Calculated properties

1. monoclinic H4SSe3Sr2 (space group Cm, monoclinic): r2SCAN+D3(BJ) ΔE_f -0.96 eV/atom
2. tetragonal GeNiPd (space group P4/nmm, tetragonal), +1.5% strain applied along the [110] axis: r2SCAN meta-GGA cell volume per atom 13.6 Å³ per atom
3. Ca4GeS5 (space group I4): r2SCAN meta-GGA lowest optical phonon frequency at Γ (imaginary shown as negative) 48.17 1/cm, relative permittivity ε_r (electronic contribution, averaged over directions) 5.667, mean long-wavelength refractive index 2.381, double refraction (n_e − n_o) -0.014
4. In4BP2Sb3 (space group R3m): PET-OMAD-S (machine-learned potential) (remark: without LO-TO splitting) top zone-centre optical mode 653 1/cm
5. Sr2AlNbO6 (space group Fm-3m): DFT (PBEsol) lowest optical phonon frequency at Γ (imaginary shown as negative) -47.95 1/cm
6. tetragonal Se2Si (space group I-42d, tetragonal), under biaxial strain of +3.6% in the (001) plane: DFT (PBEsol) strain energy per atom 3.510 meV per atom, mean biaxial stress (tension positive) 0.682 GPa
7. RbNa5H6 (space group P-62m): SevenNet-l3i5 (machine-learned potential) (remark: doubtful: the cell and its end members may not have kept one structure) mixing energy relative to NaH and RbH in the P63/mmc structure 39.9 meV per atom
8. Sr3Ca3SiS8 (space group R-3m): r2SCAN meta-GGA average electron effective mass 0.40 m_0
9. tetragonal IrRuW2 (space group I4/mmm, tetragonal): DFT (PBEsol) bulk modulus B 347 GPa
10. trigonal CGe4Pb (space group P3m1, trigonal): DFT-LDA (remark: without LO-TO splitting) top zone-centre optical mode 634 1/cm
11. Cu2CdSiS4 (space group Pmn21), +1.5% uniaxial strain along [010]: SevenNet-0 (machine-learned potential) strain energy per atom 0.810 meV per atom, uniaxial normal stress (compression negative) 0.886 GPa
12. cubic Ba2NiO6Te (space group Fm-3m, cubic): DFT (PBEsol) (remark: not the ground state) magnetization M 0.20 Bohr magnetons per atom
13. tetragonal Na6S2Se (space group I4/mmm, tetragonal): r2SCAN meta-GGA lowest optical phonon frequency at Γ (imaginary shown as negative) 83.61 1/cm
14. orthorhombic GeHfO8Ti2 (space group Imm2, orthorhombic), in the unit cell of HfSn2GeO8: DFT (PBEsol) calculated E_gap 1.24 eV
15. orthorhombic Br3IRb4 (space group Cmmm, orthorhombic): r2SCAN+SOC average electron effective mass 0.38 m_0
16. tetragonal Se5SnZn4 (space group I-4, tetragonal): HSE06 hybrid DFT (remark: without LO-TO splitting) top zone-centre optical mode 206 1/cm